DFT results

Ca4Rh2Zn3 (001) surface (C2/m, monoclinic), d_slab = 13.1 Å / GGA-PBEsol / surface energy σ: 0.6 J/m²
Ti2Ge (001) surface (I4/mmm, tetragonal), d_slab = 14.3 Å / LDA (VWN) (remark: doubtful: it includes the strain energy of another functional's geometry) / surface energy σ: 1.8 J/m²
Ti2CrCo (110) surface (P4/mmm, tetragonal), d_slab = 4.2 Å / DFT-LDA (remark: doubtful: it includes the strain energy of another functional's geometry) / surface energy σ: 2.5 J/m²
Al2GeO5 (001) surface (Cmcm, orthorhombic), d_slab = 14.2 Å / GGA-PBEsol / surface energy σ: 1.5 J/m²
Nb3Pd (010) surface (Cmmm, orthorhombic), d_slab = 6.6 Å / r²SCAN+SOC / surface energy σ: 2.3 J/m²
ordered Ta0.5Nb1.5CN (11-20) surface (P-6m2, hexagonal), d_slab = 7.5 Å / r²SCAN / surface energy σ: 3.1 J/m²
LaCoPdP2 (110) surface (P4/nmm, tetragonal), d_slab = 8.2 Å / PET-OMat-S (machine-learned potential) / surface energy σ: 1.1 J/m²
In3Se2 (100) surface (Fdd2, orthorhombic), d_slab = 6.1 Å / r²SCAN (remark: doubtful: it includes the strain energy of another functional's geometry) / surface energy σ: 0.2 J/m²
SrPtIn4 (110) surface (Cmcm, orthorhombic), d_slab = 13.2 Å / r²SCAN / surface energy σ: 0.8 J/m²
Mg3TiRh4 (11-20) surface (R-3m, rhombohedral), d_slab = 4.3 Å / GGA-PBEsol / surface energy σ: 1.8 J/m²
TiPdIn (10-10) surface (P63/mmc, hexagonal), d_slab = 16.0 Å / r²SCAN / surface energy σ: 1.7 J/m²
hexagonal palladium monotelluride (10-10) surface, d_slab = 7.2 Å / r²SCAN / surface energy σ: 0.4 J/m²
TaNi2Al (Fm-3m), (110) surface, 6.3 Å film / EAM (force field) / surface energy σ: 1.6 J/m²
Rb2TcCl2Br4 (101) surface (I4/mmm, tetragonal), d_slab = 5.8 Å / DFT-LDA / surface energy σ: 0.2 J/m²
RbHgF2Br (110) surface (P21/m, monoclinic), d_slab = 3.9 Å / PET-MAD-S 1.6 (machine-learned potential) / surface energy σ: 0.2 J/m²
Zr4CoPd (P4/mcc), (101) surface, 8.2 Å film / GGA-PBEsol / surface energy σ: 1.9 J/m²
Nb2RhAl3 (10-10) surface (P63/mmc, hexagonal), d_slab = 4.5 Å / PET-OMat-S (machine-learned potential) / surface energy σ: 1.8 J/m²
BeZnTe2 (010) surface (Cm, monoclinic), d_slab = 6.2 Å / r²SCAN+SOC (remark: doubtful: it includes the strain energy of another functional's geometry) / surface energy σ: 0.4 J/m²
VRh5 (010) surface (Cmmm, orthorhombic), d_slab = 16.9 Å / GGA-PBEsol / surface energy σ: 2.5 J/m²
NiAgCu5 (100) surface (I4mm, tetragonal), d_slab = 3.9 Å / GGA-PBEsol / surface energy σ: 1.9 J/m²
BaAgAsTe3 (110) surface (P21/m, monoclinic), d_slab = 11.6 Å / vdW-DF-cx (remark: doubtful: it includes the strain energy of another functional's geometry) / surface energy σ: 0.5 J/m²
MgCdS2 (Cm), (010) surface, 4.1 Å film / r²SCAN / surface energy σ: 0.5 J/m²
Ag8Cu (100) surface (P-1, triclinic), d_slab = 9.4 Å / GGA-PBEsol / surface energy σ: 1.2 J/m²
YTiNbIr2 (100) surface (I-4m2, tetragonal), d_slab = 4.3 Å / r²SCAN+SOC / surface energy σ: 1.9 J/m²
NbW3Mo8 (010) surface (Cmmm, orthorhombic), d_slab = 4.7 Å / BEEF-vdW (remark: doubtful: it includes the strain energy of another functional's geometry) / surface energy σ: 3.7 J/m²
NbRh (001) surface (Pmma, orthorhombic), d_slab = 9.6 Å / PET-OMat-S (machine-learned potential) / surface energy σ: 2.1 J/m²
Cd3ZnS3Te (Cm), (010) surface, 10.3 Å film / HISS (remark: doubtful: it includes the strain energy of another functional's geometry) / surface energy σ: 0.2 J/m²
HgSe (Pmmn), (001) surface, 19.2 Å film / GGA-PBEsol / surface energy σ: 0.3 J/m²
TaW4Mo5 (101) surface (P4/mmm, tetragonal), d_slab = 12.4 Å / r²SCAN / surface energy σ: 3.8 J/m²
KIrS2 (11-20) surface (P-3m1, trigonal), d_slab = 7.3 Å / r²SCAN / surface energy σ: 0.9 J/m²
Sc2SbS (10-10) surface (R-3m, rhombohedral), d_slab = 9.9 Å / GGA-PBEsol / surface energy σ: 1.2 J/m²
Mg2CuInS4 (I-42m), (100) surface, 5.6 Å film / r²SCAN+D4 (remark: doubtful: it includes the strain energy of another functional's geometry) / surface energy σ: 1.2 J/m²